Calculated properties

Within binary-encounter-Bethe (BEB) theory on G0W0 levels//ωB97X-D3(BJ), gaseous HfCl2(OH)2 (name: dichlorodihydroxohafnium) (remark: not checked against measurements) is found to have a 100 eV total electron ionisation (EI) cross-section of 14.6 Å², a 200 eV total electron ionisation (EI) cross-section of 11.7 Å², a 500 eV total electron ionisation (EI) cross-section of 6.95 Å² and a 1000 eV total electron ionisation (EI) cross-section of 4.23 Å².
Within RPBE//r2SCAN+rVV10, the removal of one surface atom as SiBr2(g) on Si(111) slab with Br surface coverage of 7.8 atoms per square nanometre, built from the bare (2×2) surface with adatoms and rest atoms (A = 1.53 nm² per surface cell) (remark: not checked against measurements; a rebuilt layer, which a real surface needn't reach; an upper bound) is found to have an energy cost of removal at the easiest site found, with any ligands abstracted from the surface of 2.17 eV.
Within r2SCAN+rVV10, the reaction O-AlMe2* + Me2NNH2 → O-AlMe(NHNMe2)* + CH4 (co-reactant's ligand exchange; following O-H* + AlMe3 → O-AlMe2* + CH4; the grafted Al is bonded to one O and one OH of the surface) on α-cristobalite SiO2(101) with a single-silanol density of 4.9 nm⁻² (lateral cell size 1.63 nm²) is found to have a saddle-point distance R(Al···N) of the bond formed in the reaction of 1.97 Å, a saddle-point distance R(H···O) of the bond formed in the reaction of 1.57 Å, a saddle-point distance R(H···C) of the bond formed in the reaction of 1.30 Å, a TS bond length of the scissile N-H bond of 1.07 Å, a TS bond length of the scissile O-H bond of 1.36 Å and a TS bond length of the scissile Al-C bond of 2.10 Å.
An O atom (neighbours In at 2.09 Å (which has 6 O), In at 2.12 Å (6 O), In at 2.12 Å (6 O)) in amorphous InZnO_x (In/Zn = 2/1) (quenched, defect-free, sample ID 7, 1 eV broadening applied, energy calibrant: measured ZnO peak) was studied in LAK with a full core hole on r2SCAN geometries (remark: such values missed their lab check; a learned potential made the glass), where its oxygen K-edge XAS onset (0.25 Mb cross-section threshold) equals 531.37 eV, its O K-edge absorption centroid position in the 528–548 eV window equals 538.09 eV, its oxygen K-edge absorption peak energy (1st of 2 peaks) equals 533.1 eV and its position of the 2nd of 2 oxygen K-edge absorption peaks equals 538.7 eV.